DFT results

When ThIrSi₃ (100) (No. 107) (film 8.5 angstroms in thickness) is calculated with r2SCAN+D3(BJ)-ATM+SOC, the DOS within ~0.2 eV of EF is 0.308 states/eV per atom. When Mn₂Rh₆B (No. 225) is calculated with r2SCAN+rVV10, the DOS within ~0.2 eV of EF is 0.962 states/eV per atom, the electron spin polarization in an energy window around EF is 33.46 % and the largest local magnetic moment (spin contribution) is 4.141 μB. When Sn₄SbAs₂ (101) (No. 121) (film 5.2 angstroms in thickness) is calculated with r²SCAN, the DOS within ~0.2 eV of EF is 0.502 states/eV per atom. We ran MVS on ScMoB₂ (010) (No. 38) (film 9.7 angstroms in thickness) and found that its DOS within ~0.2 eV of EF is 0.567 states/eV per atom. When Heusler VNi₂Al (110) (film 10.1 angstroms in thickness) is calculated with DFT-LDA, the DOS within ~0.2 eV of EF is 1.012 states/eV per atom. When a slab cut parallel to the (110) plane of ScNi (thickness ≈ 9 Å, Cu substituted for the outermost Ni) is calculated with r²SCAN, the DOS within ~0.2 eV of EF is 0.934 states/eV per atom. We ran rVV10 on a sheet of SnSiTe3 (P-31m) (1 layer) and found that its DOS within ~0.2 eV of EF is 0.475 states/eV per atom. When YCo₂Si₂ (No. 139) is calculated with DFT-LDA, the DOS within ~0.2 eV of EF is 0.620 states/eV per atom. We ran GGA-PBEsol on a (010) film of Co5Pt6Cu (about 11 Å thick ({110} on the underlying tetragonal axes), with Ir for the outermost Co) and found that its DOS within ~0.2 eV of EF is 1.269 states/eV per atom, its electron spin polarization in an energy window around EF is -11.78 % and its largest local magnetic moment (spin contribution) is 1.886 μB. We ran r²SCAN on the (11-20) surface of MoSiC2 (R3m) (7.7 Å film) and found that its DOS within ~0.2 eV of EF is 0.429 states/eV per atom. When a slab cut parallel to the (100) plane of CaCuP₂ (film thickness ~10 Å, plane indexed on the ordered lattice, Y replacing the outermost Ca atoms) is calculated with r²SCAN (remark: doubtful), the DOS within ~0.2 eV of EF is 0.298 states/eV per atom. When Hf₃RhAu₂Al₃ (101̄0) (No. 189) (film 5.8 angstroms in thickness) is calculated with MS-B86bl, the DOS within ~0.2 eV of EF is 0.788 states/eV per atom. We ran HSE on HfTiSi (100) (No. 129) (film 11.2 angstroms in thickness) and found that its DOS within ~0.2 eV of EF is 0.787 states/eV per atom. We ran r²SCAN on Sc₂PtPd (110) (No. 225) (film 9.2 angstroms in thickness) (remark: doubtful) and found that its DOS within ~0.2 eV of EF is 0.563 states/eV per atom. We ran HSE on the (11-20) surface of Co2Ag3Cu (P3m1) (8.1 Å film) and found that its DOS within ~0.2 eV of EF is 0.269 states/eV per atom, its electron spin polarization in an energy window around EF is 4.73 % and its largest local magnetic moment (spin contribution) is 2.225 μB. We ran r²SCAN on the (100) surface of RhCoP (P4/nmm) (3.5 Å film) and found that its DOS within ~0.2 eV of EF is 0.512 states/eV per atom, its electron spin polarization in an energy window around EF is -22.08 % and its largest local magnetic moment (spin contribution) is 1.143 μB. When a sheet of NbPdTe2 (P21/c) (2 layers) is calculated with rev-vdW-DF2, the DOS within ~0.2 eV of EF is 0.481 states/eV per atom. When FeB-type ZrGe (110) (film 3.4 angstroms in thickness) is calculated with GGA-PBEsol, the DOS within ~0.2 eV of EF is 0.942 states/eV per atom. When an atomically thin sheet of Ta₂W₃S₁₀ (No. 8) (1-layer) is calculated with r²SCAN, the DOS within ~0.2 eV of EF is 0.301 states/eV per atom. We ran r2SCAN+D4 on the (11-20) surface of La2Al2Se (R-3m) (8.7 Å film) and found that its DOS within ~0.2 eV of EF is 0.593 states/eV per atom. We ran GGA-PBEsol on U₂Ir₂In (100) (No. 127) (film 3.8 angstroms in thickness) and found that its DOS within ~0.2 eV of EF is 2.536 states/eV per atom and its electron spin polarization in an energy window around EF is 61.96 %. We ran r²SCAN on LaRu2GeP (I4mm) and found that its DOS within ~0.2 eV of EF is 0.422 states/eV per atom. When Ni₂AuZn (No. 59) is calculated with GAM, the DOS within ~0.2 eV of EF is 0.774 states/eV per atom. When Ta₃MoAs₃P (No. 8) is calculated with GGA-PBEsol, the DOS within ~0.2 eV of EF is 0.381 states/eV per atom, the Hill-averaged shear modulus GH is 110.3 GPa, the isotropic Young's modulus in the Voigt–Reuss–Hill (VRH) scheme is 279.6 GPa, the VRH Poisson's ratio is 0.267, the longitudinal sound velocity vl (polycrystalline) is 5.523 km s⁻¹ and the transverse acoustic velocity vT in polycrystalline form is 3.112 km s⁻¹. When an atomically thin sheet of TiSTe (No. 166) (layer count 3) is calculated with rVV10, the DOS within ~0.2 eV of EF is 0.534 states/eV per atom. We ran r²SCAN on a (001) film of Ni5SnAs2 (about 11 Å thick (on the ordered crystal's own axes)) and found that its DOS within ~0.2 eV of EF is 0.605 states/eV per atom. We ran r²SCAN on Ta₄Mn (110) (No. 87) (film 5.1 angstroms in thickness) and found that its DOS within ~0.2 eV of EF is 1.069 states/eV per atom. We ran rev-vdW-DF2 on LaZrPd₂Sb₂ (112̄0) (No. 164) (film 9.1 angstroms in thickness) and found that its DOS within ~0.2 eV of EF is 0.713 states/eV per atom. We ran GGA-PBEsol on ZrTiMoPd (110) (No. 216) (film 4.5 angstroms in thickness) and found that its DOS within ~0.2 eV of EF is 0.760 states/eV per atom. We ran DFT-LDA on Mn₂Te₃ (101̄1) (No. 193) (film 6.1 angstroms in thickness) and found that its DOS within ~0.2 eV of EF is 0.391 states/eV per atom, its electron spin polarization in an energy window around EF is 49.38 % and its largest local magnetic moment (spin contribution) is 3.446 μB. We ran r2SCAN+SOC on Sc₃HfSn₂C₂ (112̄0) (No. 156) (film 8.3 angstroms in thickness) and found that its DOS within ~0.2 eV of EF is 0.370 states/eV per atom. When the (010) surface of La2ZnSi (P21/m) (10.3 Å film) is calculated with vdW-DF3-opt1, the DOS within ~0.2 eV of EF is 1.023 states/eV per atom.